Q: What does PBE-D4 give for Na on Ga in CHA-type silica with 0 Ge?
A: The E<sub>bind</sub>(N<sub>2</sub>) is 34.2 kJ/mol, the E<sub>bind</sub>(CO<sub>2</sub>) is 51.9 kJ/mol and the pore limiting diameter is 3.4 Å.